First-principles data

crystal  symmetry  case  functional  remark  result
InAu  Cmmm  -  GGA-PBEsol  -  electronic DOS in a window of about ±0.2 eV centered on the Fermi energy 0.367 states/eV per atom
AlFeBi₂O₆  R3  +3% biaxial strain in the (0001) plane, other dimensions held  GGA-PBEsol  not the ground state  theoretical bandgap energy 0.82 eV
NbMo2N3  P-3m1  -  r²SCAN  -  volume 10.3 A^3/atom
Pt₃PdGe₂Si₂  Pm  on the lattice of PdNi3Ge2Si2  revPBE  -  electronic DOS in a window of about ±0.2 eV centered on the Fermi energy 0.255 states/eV per atom